HSE12s gives CaLaRu$_4$P$_4$ (space group Cmmm) a bulk modulus B of 87 GPa.
PET-OMAD-S (machine-learned potential) predicts that Si$_2$TeS$_3$ (space group C2) has an E$_{form}$ of -0.5 eV atom⁻¹.
GGA-PBEsol predicts that Pd$_3$Cd$_2$ (space group I4/mmm) has an average volume per atom of 16 Å^3/atom.
PET-OMat-S (machine-learned potential) gives Li$_4$In$_3$Ga (space group P4/mmm) (remark: doubtful: it relaxed to a cell whose proportions differ from the given one's by over 8%; without LO-TO splitting) a highest phonon wavenumber at q = 0 (without LO–TO splitting) of 324 1/cm.